Calculated properties

DFT-HSE06 run on UH12C8O6 (P-1) finished: theoretical least direct gap = 4.48 eV, theoretical band gap with spin-orbit coupling = 4.22 eV, theoretical least direct gap with spin-orbit coupling = 4.22 eV
DFT-HSE06 run on monoclinic NaAmBO₃ (C2/m) finished: theoretical least direct gap = 0.90 eV
DFT-HSE06 run on trigonal Y₂H₂BrCl₃ (P3m1) finished: theoretical least direct gap = 5.12 eV, theoretical band gap with spin-orbit coupling = 5.05 eV
DFT-HSE06 run on orthorhombic Sr₂BeUS₅ (Cmc2₁) finished: theoretical least direct gap = 1.89 eV